Simulation summary

Formula	Space group	Method	Result
Ga₂GeSe	I-42d, tetragonal	Boltzmann equation in r2SCAN+rVV10	fraction of the phonon thermal conductivity carried by interband tunneling at 300 K (r2SCAN BTE) 1.75 %; max-to-min anisotropy ratio of the phonon thermal conductivity at 300 K from r²SCAN BTE calculations 1.06; minimum over directions of the lattice thermal conductivity κl at 300 K from r2SCAN Boltzmann transport 10.20 W m⁻¹ K⁻¹; average phonon linewidth-to-frequency ratio at 300 K from the Boltzmann transport equation with r2SCAN 1.10 %; isotropic average of the lattice thermal conductivity tensor at 300 K (Boltzmann transport, r2SCAN meta-GGA) 10.58 W m⁻¹ K⁻¹; direction-averaged lattice thermal conductivity κL for 20 nm grains at 300 K from dispersion-corrected r2SCAN 2.93 W m⁻¹ K⁻¹
Sc2GeCl2	R-3m	r2SCAN+D4	shear modulus G 17 GPa; modulus of elasticity in tension 43 GPa